Calculated properties

orthorhombic Cs2K2NaLi3Te4 [Fmm2]; r2SCAN meta-GGA; mean electronic relative permittivity: 4.073; long-wavelength refractive index (mean over directions): 2.018
rhombohedral Sr3La4O9 [R3]; DFT (PBEsol); mean electronic relative permittivity: 4.141; long-wavelength refractive index (mean over directions): 2.035; birefringence (extraordinary less ordinary index): -0.012
cubic Cs2HfCl6 [Fm-3m]; DFT (PBEsol); mean electronic relative permittivity: 2.994; long-wavelength refractive index (mean over directions): 1.730; birefringence (extraordinary less ordinary index): 0.000
tetragonal K4IClBr2 [I-4]; HLE16; mean electronic relative permittivity: 1.800; long-wavelength refractive index (mean over directions): 1.342; birefringence (extraordinary less ordinary index): -0.003
orthorhombic CaMgSn2O6 [Imm2]; r2SCAN meta-GGA; mean electronic relative permittivity: 3.862; long-wavelength refractive index (mean over directions): 1.965
trigonal Ba3SrTa2O9 [P-3m1]; DFT (PBEsol); mean electronic relative permittivity: 4.445; long-wavelength refractive index (mean over directions): 2.108; birefringence (extraordinary less ordinary index): -0.076
orthorhombic MgCd4SeTe4 [Imm2]; DFT (PBEsol) (remark: doubtful); mean electronic relative permittivity: 8.047; long-wavelength refractive index (mean over directions): 2.837
cubic KBaBi [F-43m]; r2SCAN meta-GGA; mean electronic relative permittivity: 6.058; long-wavelength refractive index (mean over directions): 2.461; birefringence (extraordinary less ordinary index): 0.000